compound & case & theory & remark & result \\
\hline
gaseous Co(NMe3) & name: (trimethylamine)cobalt & ωB97M-V//ωB97X-D3(BJ) & not checked against measurements & EA_ad (anion is a loosely bound fragment complex) 0.19 eV \\
gaseous Se(hmds) & name: (bis(trimethylsilyl)amido)selenium & ωB97M-V//ωB97X-D3(BJ) & not checked against measurements & adiabatic electron affinity Eea 1.95 eV \\
gaseous La(CF3)2 & name: bis(trifluoromethyl)lanthanum & r²SCAN-D4//ωB97X-D3(BJ) & not checked against measurements; the neutral has a lower form; this method's vertical and adiabatic electronic energies are in an impossible order, so at least one is poor & adiabatic EA (anion rearranges during geometry optimization) 2.97 eV \\
gaseous TiF4(CO) & name: carbonyltetrafluorotitanium & ωB97M-V//ωB97X-D3(BJ) & not checked against measurements & EA_ad (anion is a loosely bound fragment complex) 1.75 eV; vertical detachment energy (VDE) of the anion as a loosely bound fragment complex 2.86 eV \\